[r2SCAN+rVV10] lithium hexafluoroarsenate (LiAsF6) (space group #148): me* = 1.21 m_0
[a fit to the RPA's screening (on r2SCAN's bands)] Cd2ZnSe2S (space group #36): range-separation parameter of the model dielectric function = 1.21 Å⁻¹
[r2SCAN] Nb7Rh6 (space group #166): K0 = 234 GPa
[r2SCAN, with the LDA for the positron] Ta5W (space group #12), vacancy: Ta1: bulk positron lifetime = 111 ps, share of the positron within 2 Å of the missing Ta1 = 84 %
[derived from HSE06, and from the study of doping limits (r2SCAN, against HSE06's band edges)] CuMg2InSe4 (space group #121): separation of the n-type and p-type Fermi-level pinning energies = 1.00 eV
[r2SCAN] Ce2Y2O7 (space group #227), (331) surface plane (remark: may be polar): γ_surf = 0.57 J/m^2
[PET-MAD, on structures that it relaxed and DFT didn't] Pt2AuIn4 (space group R-3m), (10-11) surface (remark: on (10−11), next to Pt): Ea(H2(g) dissociative adsorption, MLIP//MLIP) = 0.346 eV, energy of the H2 dissociation transition state, optimised and evaluated with a machine-learned interatomic potential = 0.35 eV
[HSE06] clinopyroxene CaZnGe2O6 (space group C2/c): calculated Eg^dir = 4.70 eV, calculated fundamental gap including spin–orbit effects = 4.55 eV, density = 4.76 g/cm^3, decomposition energy ΔEd (compound minus competing phases) = 18 meV/atom
[r2SCAN] CuHg2Te3 (space group #44): density = 7.49 g/cm^3, decomposition energy ΔEd (compound minus competing phases) = 25 meV/atom, E_coh = 2.08 eV per atom, DOS(EF) = 0.46 per eV per atom
[r2SCAN] Ti2WO6 (space group #162): net magnetic moment μ = 0.22 μ_B/atom
[r2SCAN, against HSE06's band edges] Zn3Mo2O9 (space group #11), Ag interstitial: donor ionisation energy (EC − ED) = 0.69 eV, ionisation energy of the defect's deepest level with respect to the closer band edge = 0.69 eV, acceptor energy level EA measured from the top of the valence band = 3.97 eV
[r2SCAN+U] Pb3Fe10SnO20 (space group C2/m): E_form = -1.62 eV per atom
[r2SCAN+rVV10] CaGa(HAsO4)(AsO4)·2H2O (space group P21), (10-2) surface: ionization potential = 6.83 eV
[r2SCAN+rVV10] CaZnIn (space group Pnma): elongation of the crystal's equilibrium form = 1.17, flatness of the equilibrium crystal habit = 1.083, percentage area of the main crystallographic form in the equilibrium habit = 40 %, area-averaged γ of the equilibrium crystal shape (ECS) = 0.95 J/m^2, energy of formation for a particle 5 nanometres in size = -0.290 eV per atom, sphericity of the Wulff shape = 0.93
[r2SCAN+rVV10] GeAs2Se4 (space group R-3m): elongation of the crystal's equilibrium form = 1, flatness of the equilibrium crystal habit = 1.77, percentage area of the main crystallographic form in the equilibrium habit = 39 %, area-averaged γ of the equilibrium crystal shape (ECS) = 0.257 J/m^2, energy of formation for a particle 5 nanometres in size = -0.071 eV per atom, sphericity of the Wulff shape = 0.89
[r2SCAN] Fe5Si2B (space group #140), (112) surface plane: γ_surf = 1.99 J/m^2